Calculated properties

Calculations on a sheet of ordered Mo0.5W0.5S2 with PET-OMat-S+D3(BJ) (machine-learned potential) (remark: doubtful: the cell and its end members may not have kept one structure) yield a ΔE_mix vs. isostructural 2D MoS2 and 2D WS2 of -0.813 meV atom⁻¹.
Calculations on a sheet of MoW3S8 with GGA-PBE (remark: doubtful: it includes the strain energy of another functional's geometry) yield a ΔE_mix vs. isostructural 2D MoS2 and 2D WS2 of -2.366 meV atom⁻¹.